Calculated properties

polar orthorhombic (Pca21) HfO2 with Al on 12.5% of the cation sites, Ce on 6.25% of the cation sites and compensating vacancies on 3.12% of the O sites, stress-free, one quasi-random Hf26Al4Ce2O62 cell, single domain, axis 1 the long one and 3 along the polarization as counted from fluorite
functional: HSE06
remark: not checked against measurements; the polar phase is strongly distorted
piezoelectric constant e33: -2.74 C/m²
piezoelectric constant e31: -3.34 C/m²
piezoelectric constant e32: -2.73 C/m²
piezoelectric constant e15: -0.43 C/m²
piezoelectric constant e24: 0.43 C/m²

lone gold adatom on suspended monolayer 1H-MoSe$_2$ with one Mo and three of its coordinating Se atoms missing, cut from the upper surface, adsorbed from below
functional: r²SCAN+rVV10
Bader charge of Au: -0.22 e
Hirshfeld moment of Au: 0.03 μB
net spin moment: 1 μB
shortest Au-Se distance: 2.67 Å
shortest Au-Mo distance: 2.70 Å